DFT results

Crystal  System  Method  Remark  Most stable charge state over the full E$_F$ range of the a-InGaZnO$_4$ bandgap [e]
O-vacancy defect near the interface of an amorphous SiO$_2$ film on amorphous InGaZnO$_4$ (model #2)  in the amorphous InGaZnO$_4$, 6.6 Å away from interface 1  DFT (r2SCAN)  one site in one model; shallow levels aren't counted; the defect moves or rebonds away from this site; a lower structure may be missing  2